Computed values

LaPdTl (P-62m, No. 189), neutral vacancy on the Pd sublattice
functional: r2SCAN meta-GGA
total magnetic moment difference (cell with one vacancy minus perfect cell): 0.00 μB

Nd5GaBi3 (P63/mcm), (21-30) surface
functional: r2SCAN+rVV10
WF: 3.52 eV